Q: What does DFT (PBEsol) give for a Mn-on-Ni substitution (MnNi) (3-fold site) in B6 Ni20 Sn3 (Fm$\bar{3}$m, #225) (1/20 substitution) (remark: doubtful: the moment doesn't fit the electron count, so bands are partly filled on this k-mesh)?
A: The net spin moment of the cell is 3.125 μB and the largest spin moment on one atom is 2.309 μB.

Task: estimate the MACE-MPA-0 (machine-learned potential) result for O3 Si1 Zn1 (C2/m, #12).
Answer: shear modulus (Hill average) 53.57 GPa and Young's modulus (Hill average) 145.1 GPa